Computed values

Q: What does LAK give for orthorhombic WCr3Si8 (space group C222) (remark: doubtful: it includes the strain energy of another functional's geometry)?
A: The enthalpy of mixing ΔH_mix from the Fddd end members CrSi2 and WSi2 is 15.36 meV per atom.